Ga7AlAs8 [F-43m], Ag-on-Ga substitution, an ordered alloy, on the 24g site with 4 As neighbours at a mean 2.46 Å
functional: r²SCAN
remark: the spin is unsure
number of unpaired electrons in the 0 charge state: 2
number of unpaired electrons in the -1 charge state: 1
number of unpaired electrons in the -2 charge state: 0.0
on-site magnetic moment of Ag in the 0 charge state, integrated over the PAW sphere: 0.19 μ_B
on-site magnetic moment of Ag in the -1 charge state, integrated over the PAW sphere: 0.11 μ_B

Aurivillius-phase strontium bismuth tantalate [Cmc2_1], Mn-on-Bi substitution
functional: r²SCAN
number of unpaired electrons in the +4 charge state: 0.0
number of unpaired electrons in the +3 charge state: 1
number of unpaired electrons in the +1 charge state: 3
number of unpaired electrons in the 0 charge state: 4
number of unpaired electrons in the -1 charge state: 5
on-site magnetic moment of Mn in the +3 charge state, integrated over the PAW sphere: 0.97 μ_B

B-niobium pentoxide [C2/c], Ag-on-Nb substitution
functional: r²SCAN
remark: the spin is unsure
number of unpaired electrons in the +6 charge state: 2
number of unpaired electrons in the +5 charge state: 1
number of unpaired electrons in the +3 charge state: 1
number of unpaired electrons in the -3 charge state: 1
number of unpaired electrons in the -4 charge state: 0.0
on-site magnetic moment of Ag in the +6 charge state, integrated over the PAW sphere: 0.03 μ_B

rock salt lead selenide [Fm-3m], Sn-on-Se substitution
functional: r²SCAN+rVV10
remark: the spin is unsure
number of unpaired electrons in the +4 charge state: 0.0
number of unpaired electrons in the 0 charge state: 2
on-site magnetic moment of Sn in the 0 charge state, integrated over the PAW sphere: 0.42 μ_B

rhombohedral BaTiO3 [R3m], Ir on Ti's site
functional: r²SCAN
remark: the spin is unsure
number of unpaired electrons in the -1 charge state: 0.0
on-site magnetic moment of Ir in the +4 charge state, integrated over the PAW sphere: 0.55 μ_B
on-site magnetic moment of Ir in the +3 charge state, integrated over the PAW sphere: 0.96 μ_B
on-site magnetic moment of Ir in the +2 charge state, integrated over the PAW sphere: 1.48 μ_B
on-site magnetic moment of Ir in the +1 charge state, integrated over the PAW sphere: 1.08 μ_B
on-site magnetic moment of Ir in the 0 charge state, integrated over the PAW sphere: 0.59 μ_B

ScAl7N8 [Cm], Au-on-Al substitution, an ordered alloy, on the 2a site with 4 N neighbours at a mean 1.91 Å
functional: r²SCAN
remark: the spin is unsure
number of unpaired electrons in the +1 charge state: 1
number of unpaired electrons in the -1 charge state: 1
number of unpaired electrons in the -2 charge state: 0.0
on-site magnetic moment of Au in the +1 charge state, integrated over the PAW sphere: 0.21 μ_B
on-site magnetic moment of Au in the -1 charge state, integrated over the PAW sphere: 0.27 μ_B

GeAsSe [Pnna], interstitial Cl
functional: r²SCAN+rVV10
remark: the spin is unsure; a lower state may be missing
number of unpaired electrons in the +1 charge state: 0.0
number of unpaired electrons in the 0 charge state: 1
number of unpaired electrons in the -1 charge state: 0.0
number of unpaired electrons in the -3 charge state: 0.0

CuAu-ordered GaAlAs2 [P-4m2], Sr-on-Al substitution, an ordered alloy
functional: r²SCAN
number of unpaired electrons in the 0 charge state: 1
number of unpaired electrons in the -1 charge state: 0.0

luzonite Ga3AlAs4, Co interstitial, an ordered alloy
functional: r²SCAN
remark: a lower state may be missing
number of unpaired electrons in the +1 charge state: 2
number of unpaired electrons in the 0 charge state: 1
number of unpaired electrons in the -1 charge state: 0.0
on-site magnetic moment of Co in the +1 charge state, integrated over the PAW sphere: 1.82 μ_B
on-site magnetic moment of Co in the 0 charge state, integrated over the PAW sphere: 1.19 μ_B

cubic zinc sulfide, As-on-Zn substitution
functional: r²SCAN
number of unpaired electrons in the +3 charge state: 0.0
number of unpaired electrons in the +2 charge state: 1
number of unpaired electrons in the +1 charge state: 0.0
number of unpaired electrons in the 0 charge state: 1
number of unpaired electrons in the -1 charge state: 0.0
on-site magnetic moment of As in the +2 charge state, integrated over the PAW sphere: 0.10 μ_B

hafnium silicate [I4_1/amd], K-on-Si substitution
functional: r²SCAN
number of unpaired electrons in the -3 charge state: 0.0
on-site magnetic moment of K in the +2 charge state, integrated over the PAW sphere: 0.00 μ_B
on-site magnetic moment of K in the 0 charge state, integrated over the PAW sphere: -0.01 μ_B

rhombohedral LaAlO3 [R-3c], F on O's site
functional: r²SCAN
number of unpaired electrons in the +1 charge state: 0.0
number of unpaired electrons in the 0 charge state: 1

2H-molybdenum ditelluride, Au interstitial
functional: r²SCAN+rVV10
remark: the spin is unsure; a lower state may be missing
number of unpaired electrons in the +1 charge state: 0.0
number of unpaired electrons in the 0 charge state: 1
number of unpaired electrons in the -1 charge state: 0.0
on-site magnetic moment of Au in the 0 charge state, integrated over the PAW sphere: 0.09 μ_B

PbZrO3 [Pbam], Fe on Zr's site
functional: r²SCAN
number of unpaired electrons in the +3 charge state: 3
number of unpaired electrons in the +1 charge state: 3
number of unpaired electrons in the 0 charge state: 4
number of unpaired electrons in the -1 charge state: 5
number of unpaired electrons in the -2 charge state: 4
number of unpaired electrons in the -3 charge state: 3

indium antimonide, Ca-on-In substitution
functional: r²SCAN+rVV10
number of unpaired electrons in the 0 charge state: 1
number of unpaired electrons in the -1 charge state: 0.0
on-site magnetic moment of Ca in the 0 charge state, integrated over the PAW sphere: 0.03 μ_B

zinc orthostannate [P4_122], Mo interstitial
functional: r²SCAN
remark: the spin is unsure; a lower state may be missing
number of unpaired electrons in the +6 charge state: 0.0
number of unpaired electrons in the +5 charge state: 1
on-site magnetic moment of Mo in the +5 charge state, integrated over the PAW sphere: 0.85 μ_B

silicon carbodiimide nitride [Aea2], Cr interstitial
functional: r²SCAN
remark: a lower state may be missing
number of unpaired electrons in the +3 charge state: 3
number of unpaired electrons in the +2 charge state: 4
number of unpaired electrons in the 0 charge state: 2
number of unpaired electrons in the -1 charge state: 1
number of unpaired electrons in the -2 charge state: 2
number of unpaired electrons in the -3 charge state: 3

MgAl2O4 spinel [Fd-3m], Zr on Mg's site
functional: r²SCAN
remark: the spin is unsure
number of unpaired electrons in the +2 charge state: 0.0
number of unpaired electrons in the +1 charge state: 1
number of unpaired electrons in the 0 charge state: 2
on-site magnetic moment of Zr in the +1 charge state, integrated over the PAW sphere: 0.74 μ_B
on-site magnetic moment of Zr in the 0 charge state, integrated over the PAW sphere: 1.32 μ_B

GaAlSb2 [P-4m2], Rh-on-Al substitution, an ordered alloy
functional: r²SCAN+rVV10
remark: the spin is unsure; a lower state may be missing
number of unpaired electrons in the +1 charge state: 1
on-site magnetic moment of Rh in the +1 charge state, integrated over the PAW sphere: 0.37 μ_B

gallium phosphide, Br-on-P substitution
functional: r²SCAN
number of unpaired electrons in the +2 charge state: 0.0
number of unpaired electrons in the +1 charge state: 1
number of unpaired electrons in the 0 charge state: 0.0
on-site magnetic moment of Br in the +1 charge state, integrated over the PAW sphere: 0.03 μ_B

Zn4SeS3 [P-43m], Si-on-S substitution, an ordered alloy
functional: r²SCAN
remark: the spin is unsure
number of unpaired electrons in the +4 charge state: 0.0
number of unpaired electrons in the +2 charge state: 0.0
number of unpaired electrons in the 0 charge state: 2
number of unpaired electrons in the -1 charge state: 1
number of unpaired electrons in the -2 charge state: 0.0
on-site magnetic moment of Si in the 0 charge state, integrated over the PAW sphere: 0.39 μ_B

MgZnSe2 [P-4m2], Sn-on-Se substitution, an ordered alloy
functional: r²SCAN+rVV10
remark: the spin is unsure
number of unpaired electrons in the +3 charge state: 1
number of unpaired electrons in the +1 charge state: 1
number of unpaired electrons in the -1 charge state: 1

monoclinic hafnium oxide, Rh-on-Hf substitution
functional: r²SCAN
remark: the spin is unsure
number of unpaired electrons in the -5 charge state: 0.0

PZT 50/50 [R3m], Mn-on-Ti substitution
functional: r²SCAN
number of unpaired electrons in the 0 charge state: 3
number of unpaired electrons in the -1 charge state: 4
number of unpaired electrons in the -2 charge state: 5
on-site magnetic moment of Mn in the 0 charge state, integrated over the PAW sphere: 2.79 μ_B
on-site magnetic moment of Mn in the -1 charge state, integrated over the PAW sphere: 3.67 μ_B
on-site magnetic moment of Mn in the -2 charge state, integrated over the PAW sphere: 4.45 μ_B